First-principles data

| formula | space group | case | theory | remark | result |
|---|---|---|---|---|---|
| perovskite SrTiO3 with 1 La for Sr and 1 Al for Ti in 4 formula units | - | lowest arrangement found, (001) film clamped to the lattice of LaNiO3, space group P2 | r²SCAN+rVV10 | not checked against measurements; for one orientation of the dopants | strain energy relative to the unstrained cell 18.1 meV per formula unit; average in-plane normal stress (positive in tension) -4.3 GPa; epitaxial strain (biaxial, positive if tensile) -1.54 % |
| amorphous 5:1:3 indium-gallium-zinc oxide | - | O atom (bonded to 3 In; 2.69 Å from the defect) at an O vacancy (charge +2; the missing O was bonded to 4 In; nearest metals In at 2.1 Å, In at 2.4 Å, In at 2.5 Å, In at 2.6 Å and Zn at 3.7 Å) | HSE06 on r²SCAN geometries | such values missed their lab check; a learned potential made the glass | C_Q(¹⁷O) 5.38 MHz |
| CCN* → C2* + N* on Ir(111) | - | - | optB88-vdW//rev-vdW-DF2 | not checked against measurements | energy of reaction with all species adsorbed separately 0.80 eV |
| SiCO glass without hydrogen (carbon content 9 at.%, represented by Si42C10O64) | - | reaction Si-C + NH3 → Si-NH2 + H-C of one molecule with one Si-C bond, at one 1.89 Å bond picked as typical, with the attacked Si bonded to 2 O and 2 C, and the leaving C to 4 Si at angles of 84°, 103° and 112° to the bond, in the product | r²SCAN+rVV10 | the glass is a bond-switching model; other bonds change too | Si–C distance for the scissile bond (attacked to departing atom) 2.98 Å; distance of the molecule's nitrogen atom from the attacked silicon atom 1.75 Å; separation between the incoming molecule's N and the transferred H 3.52 Å; d(C_leaving–H_transferred) 1.11 Å |
| m-ZrO2 | - | Bi_Zr, charge -1, atom: O with 3 Zr at 2.13 to 2.22 Å and 1 Bi at 2.42 Å, 2.4 Å from the defect | r²SCAN ΔSCF | such values missed their lab check | O 1s binding energy shift with respect to the corresponding site in the pristine bulk -0.53 eV; O 1s core-level binding energy shift relative to the average over O sites in the perfect crystal -0.30 eV; initial-state contribution to the O 1s core-level shift relative to the same site in the perfect crystal -0.37 eV; core-hole screening component of the oxygen 1s XPS chemical shift vs. the same crystallographic site in the defect-free crystal -0.16 eV |
| Ru-Al compound RuAl | No. 221 | [111] compression with full transverse and shear relaxation | r2SCAN | - | length of the most stretched Ru–Al bond at 0% compressive strain 2.582 Å; length of the most stretched Ru–Al bond at 0.8% compressive strain 2.584 Å; length of the most stretched Ru–Al bond at 2% compressive strain 2.587 Å; length of the most stretched Ru–Al bond at 4% compressive strain 2.593 Å; length of the most stretched Ru–Al bond at 6% compressive strain 2.599 Å; length of the most stretched Ru–Al bond at 8% compressive strain 2.605 Å |
| a-HfO2 with 6.7 F/nm² | - | reaction HfI* + F* + HI(g) → HfI2* + HF(g) at a top Hf atom (originally bonded to 5 F and 1 O), surface area of 1.19 nm² per cell | ωB97M-V//r²SCAN+rVV10 | not checked against measurements; a state may be metastable; one patch of a glass that a learned potential made; the surface is metastable, as it has a lower form | ΔE of ligand uptake 0.40 eV |
| the transition state of the gas-phase silylation Pt(CH3)2(cod) + SiH4 → Pt(SiH3)(CH3)(cod) + CH4 | - | singlet path, step 1 of 2; cod: 1,5-cyclooctadiene | ωB97X-D3(BJ) | - | magnitude of ν_imag 120 1/cm; additional inter-reactant Pt–H bond distance 1.84 Å; order of the additional platinum-hydrogen bond between the two reacting species from Mayer analysis 0.24; net charge of the first reactant fragment from Hirshfeld population analysis 0.05 e |
| α-Al2O3 | - | O_i-O_i, charge -1, spin 1/2, about C1 symmetry, nucleus: O with 4 Al at 1.83 to 1.99 Å, 2.29 Å from the atom with the most spin | DD-PBE0 on HSE06 geometries | this charge is never the stable one | ¹⁷O Fermi contact term -10.2 MHz; anisotropic part b of the ¹⁷O hyperfine interaction (A∥ = a_iso + 2b) -3.20 MHz; eQV_zz/h at the ¹⁷O nucleus 2.49 MHz; Voronoi atomic spin population ρ 0.016 electrons |
| an O vacancy with added H and F near the interface of amorphous HfO2 on amorphous InGaZn4O7 | - | 0.6 Å into the amorphous InGaZn4O7 from interface 1 | HSE06 | one site in one model; this method missed its lab check | isotropic 1H hyperfine parameter at the most spin-polarized atom in charge state +1 803.3 MHz |
| gas-phase reaction MoOCl4 + Si(O)(OSiH3)2 → MoO(OSiCl(OSiH3)2)Cl3 | - | second reactant: a molecular model of a silanone, which is an Si=O; surface modeled: silica | ωB97M-V//ωB97X-D3(BJ) | not checked against measurements; the new group bends back onto the metal, which a surface may not allow | heat of reaction ΔH at 298 K -311.6 kJ mol⁻¹; free enthalpy of reaction ΔrG at 100 °C and 1 bar -240.3 kJ mol⁻¹; free enthalpy of reaction ΔrG at 200 °C and 1 bar -220.8 kJ mol⁻¹; free enthalpy of reaction ΔrG at 300 °C and 1 bar -201.6 kJ mol⁻¹; free enthalpy of reaction ΔrG at 400 °C and 1 bar -182.4 kJ mol⁻¹ |
| the reaction 3 Ir(Me-amd)(CO)2(g) + 5 SiH3N(CH3)2(g) → Ir3Si5(s) + 3 CH3CHNCH3(g) + 5 CH3NCH2(g) + 3 HCN(g) + 6 CO(g) + 23/2 H2(g) | - | Me-amd: N,N'-dimethylacetamidinate | optB88-vdW//rev-vdW-DF2 | this method missed its lab check, putting depositions too far uphill | ΔE_elec of reaction 11.28 eV; Gibbs free energy change at 200 °C for gaseous reactants and products each at 1 bar -3.63 eV; Gibbs free energy change at 300 °C for gaseous reactants and products each at 1 bar -6.25 eV; Gibbs free energy change at 400 °C for gaseous reactants and products each at 1 bar -8.89 eV |